Computed values

Crystal	Symmetry	Case	Functional	Result
Li₂VO₂N	Cmc2₁	-	HSE06	calculated energy gap 4.03 eV
HfMo8Ga	P4/m	no spin	r2SCAN	E_f -0.04 eV atom⁻¹